At the r²SCAN+D3(BJ) level, rhombohedral vanadium selenide (VSe2) in R3m shows a maximum site-projected spin moment of 1.103 Bohr magnetons.
According to GGA-PBEsol, the (111) facet of cubic rubidium rhenium iodide (Rb2ReI6) in Fm-3m (13.0 Å thick) (remark: not the ground state) has a maximum site-projected spin moment of 2.118 Bohr magnetons.
At the GGA-PBEsol level, rhombohedral barium osmium bismuth oxide (Ba2OsBiO6) in R-3 (remark: not the ground state) shows a maximum site-projected spin moment of 1.501 Bohr magnetons.
At the r2SCAN meta-GGA level, monoclinic O7P2V in P21 shows a maximum site-projected spin moment of 0.872 Bohr magnetons.
At the HISS level, rhombohedral vanadium molybdenum fluoride (VMoF6) in R-3 shows a maximum site-projected spin moment of 2.038 Bohr magnetons.
According to HSE06 hybrid DFT, Zr4V2C3N3 in P3m1 has a maximum site-projected spin moment of 2.003 Bohr magnetons.
According to r2SCAN meta-GGA, a neutral antimony vacancy defect (Vac_Sb) (site 2 of 2) in trigonal AsGa6P3Sb2 in P3m1 (36-atom supercell) (remark: doubtful) has a maximum site-projected spin moment of 0.040 Bohr magnetons.
According to r2SCAN meta-GGA, tetragonal calcium ruthenium oxide (CaRuO4) in I41 has a maximum site-projected spin moment of 0.905 Bohr magnetons.
At the PBEsol+SOC level, monoclinic iron bismuth fluoride (FeBi2F8) in C2/m shows a maximum site-projected spin moment of 3.636 Bohr magnetons and a max. abs. orbital moment on a single atom of 0.140 Bohr magnetons.
According to mTASK, the (100) surface of KH2MnPO5 in Pmn21 (5.7 Å film) (remark: not the ground state) has a maximum site-projected spin moment of 4.639 Bohr magnetons.
At the optPBE-vdW level, a (11-20) film of KIrF6 (about 8 Å thick (on the ordered crystal's own axes), with Cl for the outermost F) shows a maximum site-projected spin moment of 1.113 Bohr magnetons.
At the r2SCAN meta-GGA level, monoclinic iron tantalum niobium oxide (FeTaNbO6) in Cm shows a maximum site-projected spin moment of 3.644 Bohr magnetons and a mixing energy relative to FeNb2O6 and FeTa2O6 in the C2/m structure of -0.701 meV atom⁻¹.
According to GGA-PBEsol, the (100) surface of NaCoF3 in Pnma (5.6 Å film) (remark: not the ground state) has a maximum site-projected spin moment of 2.520 Bohr magnetons.
At the HISS level, neutral interstitial hydrogen (H_i) in cubic francium palladium hydride (Fr2PdH6) in Fm-3m (36-atom supercell) (remark: doubtful: differences from other cells or methods may come from unequal k-meshes, smearings or other settings) shows a maximum site-projected spin moment of 0.893 Bohr magnetons.
At the r²SCAN+rVV10 level, a free-standing 2D crystal of α-Cl3Ti (number of layers: 1) shows a maximum site-projected spin moment of 0.905 Bohr magnetons.
At the r²SCAN+rVV10 level, rhombohedral potassium chromium telluride (KCrTe2) in R-3m shows a maximum site-projected spin moment of 3.378 Bohr magnetons.
At the PBEsol+U level, triclinic lithium manganese fluoride (Li2MnF5) in P-1 shows a maximum site-projected spin moment of 3.768 Bohr magnetons.
At the r²SCAN+SOC level, the (11-20) facet of rhombohedral rubidium chromium selenide (RbCrSe2) in R3m (3.8 Å thick) shows a maximum site-projected spin moment of 3.237 Bohr magnetons and a max. abs. orbital moment on a single atom of 0.005 Bohr magnetons.
According to r²SCAN-L, vesignieite BaCu3H2O10V2 in C2/m (remark: not the ground state) has a maximum site-projected spin moment of 0.667 Bohr magnetons.
At the DFT-LDA level, trigonal GeI6Mn2 in P-31m (remark: not the ground state) shows a maximum site-projected spin moment of 4.283 Bohr magnetons.
At the GGA-PBEsol level, Bi substituting for Mn in CaMnC2O6 in R-3 (1 in 4) shows a maximum site-projected spin moment of 4.468 Bohr magnetons.
According to r2SCAN meta-GGA, the (110) surface of Cs2MnBr6 in Fm-3m (11.2 Å film) has a maximum site-projected spin moment of 3.277 Bohr magnetons.
At the LDA+U level, monoclinic Cl4F2Rb2V in C2/m shows a maximum site-projected spin moment of 1.014 Bohr magnetons.
At the vdW-DF2 level, CuS2C2O6F6 in P-1 shows a maximum site-projected spin moment of 0.681 Bohr magnetons.